Simulation summary

r2SCAN+rVV10 gives SbSe3Te (space group P21/m, no. 11) (remark: has imaginary modes) a most imaginary phonon frequency of -61 cm-1 and an ω_max of 237 cm-1.
r²SCAN predicts that antiperovskite CInLa3 (remark: has imaginary modes) has a most imaginary phonon frequency of -242 cm-1 and an ω_max of 386 cm-1.
r²SCAN gives BaCuF6 (space group R-3m) (remark: has imaginary modes) a most imaginary phonon frequency of -175 cm-1.
r2SCAN+rVV10 gives 6R-tantalum disulfide (space group R3m, no. 160) (remark: has imaginary modes) a most imaginary phonon frequency of -73 cm-1 and an ω_max of 395 cm-1.